Computed values

Crystal  Symmetry  Method  Reflectivity at 450 nm [%]  Reflectivity at 550 nm [%]  Reflectivity at 633 nm [%]  Reflectivity at 650 nm [%]
Pd$_4$Al$_3$Ge  R3, no. 146  r²SCAN  48  58  58  56
SrNi$_2$  C2/m, no. 12  r²SCAN  52  51  54  55